First-principles data

compound; symmetry; case; functional; share of the density of states projected onto magnetic ions at the poorer gap edge in dynamical mean-field theory (0 if there is no gap or a wide band sets it) [%]
MnHf(BO₃)₂; R-3, rhombohedral; double counting: following, bands: pbesol, kelvin: 600; PBEsol+DMFT at 600 K; 0.00
La₃Rh₂Ge₄; C2/m, monoclinic; -; r2SCAN+DMFT at 600 K with a fixed double counting; 0.00
TiMn₂GaC₂; P6₃/mmc, hexagonal; j: 0.55, double counting: fixed, bands: r2scan, kelvin: 600; r2SCAN+DMFT at 600 K with J = 0.55 eV and a fixed double counting; 0.00
Co3MoN4; I-42m; -; r2SCAN+DMFT at 600 K with a fixed double counting; 0.00
Nb2Fe3Si; P63/mmc; double counting: fixed, bands: pbesol, kelvin: 600; PBEsol+DMFT at 600 K with a fixed double counting; 0.00
BiNi₂ScO₆; Pmc2₁, orthorhombic; -; r2SCAN+DMFT at 600 K; 0.00
ScCoPd₂; P4/mmm, tetragonal; j: 0.44, double counting: fixed, bands: pbesol, kelvin: 600; PBEsol+DMFT at 600 K with J = 0.44 eV and a fixed double counting; 0.00
CrPdAl₃; P3m1, trigonal; double counting: fixed, kelvin: 600; PBEsol+DMFT at 600 K with a fixed double counting; 0.00
ScTi5N6; C2/m; -; PBEsol+DMFT at 600 K; 0.00
Li₂CrTi₃N₆; Pm, monoclinic; double counting: following, bands: pbesol, kelvin: 600; PBEsol+DMFT at 600 K; 52
Na₄MnO₄; Fmm2, orthorhombic; -; PBEsol+DMFT at 600 K; 56
Zr3TiMnRuO; F-43m; double counting: fixed, bands: pbesol, kelvin: 600; PBEsol+DMFT at 600 K with a fixed double counting; 0.00